{"formula": "CdSn4SSe4", "sg": "Imm2, #44", "xc": "DFT (PBE)", "formation energy from the elements [eV/atom]": -0.44}
{"formula": "TaSe2", "case": "sheet", "xc": "DFT (LDA)", "formation energy from the elements [eV/atom]": -0.78}
{"formula": "CoNi", "sg": "P6_3/mmc, #194", "xc": "DFT (r2SCAN)", "theoretical band-gap energy [eV]": 0.00}
{"formula": "LiMgPdSn", "sg": "F-43m, #216", "xc": "DFT (PBEsol)", "electronic DOS in a window of about ±0.2 eV centered on the Fermi energy [states/eV per atom]": 0.267, "⟨v_F⟩ [10⁵ m/s]": 9.805, "arithmetic mean of the Voigt and Reuss shear moduli [GPa]": 41.69, "Hill-averaged Young's modulus [GPa]": 107.2, "C11 [GPa]": 109.1, "C12 [GPa]": 70.91}
{"formula": "PbHgSeTe", "sg": "R3m, #160", "case": "external pressure of 0.5 GPa", "xc": "DFT (r2SCAN)", "ΔV/V_0 [%]": -3.923}
{"formula": "CaMgNH", "sg": "I4_1md, #109", "case": "+1.5% isotropic strain within the (100) plane", "xc": "r2SCAN0", "theoretical band-gap energy [eV]": 3.63}
{"formula": "fluorite-type SiO2", "xc": "DFT (r2SCAN)", "remark": "doubtful: it includes the strain energy of another functional's geometry", "energy relative to the C2 phase [meV/atom]": 1276}
{"formula": "Ti4NbN5", "sg": "R-3m, #166", "xc": "DFT (r2SCAN)", "electronic DOS in a window of about ±0.2 eV centered on the Fermi energy [states/eV per atom]": 0.430}